formula & symmetry & case & functional & remark & result & measured \\
\hline
NiO$_{6}$Sr$_{2}$Te & I4/m, no. 87 & - & DFT-PBE & not the ground state & D$_{calc}$ 5.939 g/cm3; mean NN distance 2.097 Å; lattice parameter along the a axis 5.590 Å; unit cell dimension c 8.188 Å; average distance from the Te site to its 6 nearest neighbors 1.960 Å & NiO6Sr2Te (monoclinic distorted perovskite, C2/m): density 6.15 g/cm³ (X-ray density, X-ray diffraction) \\
PtS$_{4}$Sn & - & 2D sheet, -1% biaxial strain in its plane & DFT-PBE & - & conduction band minimum below the vacuum level 4.8 eV & - \\
TiWMoSi6 & Fmm2 & - & rev-vdW-DF2 & - & computed band gap E$_{g}$ 0.0 eV & - \\
magnesium tin nitride & P3m1, no. 156 & - & DFT (r2SCAN) & - & average volume per atom 14 Å³ per atom & - \\